Simulation summary

NbNiGe [Pnma] / HSE06 hybrid DFT / calculated band gap 0.0 eV